DFT results

At the optB88-vdW level, the (100) surface plane of TiZrSi2 (Pmn2_1) (thickness t = 7.5 Å) shows a mean density of states in a window of roughly ±0.2 eV centred on E_F of 0.627 states/eV per atom.
According to DFT (PBE), the (110) surface plane of AgSe (F-43m) (thickness t = 6.3 Å) has a mean density of states in a window of roughly ±0.2 eV centred on E_F of 1.392 states/eV per atom.
According to DFT (PBE), the (010) surface of FeCoB2 (Amm2) (5.7 Å film) has a mean density of states in a window of roughly ±0.2 eV centred on E_F of 0.849 states/eV per atom, a near-E_F spin polarization of -48.58 % and a maximum atom-resolved spin moment of 2.064 Bohr magnetons.
According to DFT (PBE), the (110) surface plane of Ni2FeMn (P4/mmm) (thickness t = 3.7 Å) has a mean density of states in a window of roughly ±0.2 eV centred on E_F of 0.978 states/eV per atom, a near-E_F spin polarization of -53.87 % and a maximum atom-resolved spin moment of 3.820 Bohr magnetons.
At the DFT (PBE) level, the (001) surface plane of D1a Ni4Mo (thickness t = 5.3 Å) shows a mean density of states in a window of roughly ±0.2 eV centred on E_F of 1.124 states/eV per atom.
At the DFT-LDA level, the (11-20) surface plane of BAlSb2 (R3m) (thickness t = 6.1 Å) shows a mean density of states in a window of roughly ±0.2 eV centred on E_F of 0.217 states/eV per atom.
At the rev-vdW-DF2 level, SnZrS2Se2 (Cm) shows a mean density of states in a window of roughly ±0.2 eV centred on E_F of 0.196 states/eV per atom.
According to DFT (PBEsol), a slab model of the (001) surface of Bi2Ca (roughly 9 Å in thickness, outermost Ca sites occupied by La) (remark: doubtful) has a mean density of states in a window of roughly ±0.2 eV centred on E_F of 0.546 states/eV per atom.
According to revPBE, the (11-20) surface plane of Ta2AsP (P-6m2) (thickness t = 6.6 Å) (remark: doubtful) has a mean density of states in a window of roughly ±0.2 eV centred on E_F of 0.227 states/eV per atom.
At the r2SCAN meta-GGA level, the (100) surface of VWN2 (Imm2) (7.1 Å film) shows a mean density of states in a window of roughly ±0.2 eV centred on E_F of 0.508 states/eV per atom.
At the optB88-vdW level, 1T-tantalum disulfide shows a mean density of states in a window of roughly ±0.2 eV centred on E_F of 0.519 states/eV per atom and an average Fermi velocity of 5.113 10⁵ m/s.
At the DFT (PBE) level, the (110) surface of CrSi2 (I4/mmm) (4.3 Å film) (remark: doubtful) shows a mean density of states in a window of roughly ±0.2 eV centred on E_F of 0.933 states/eV per atom.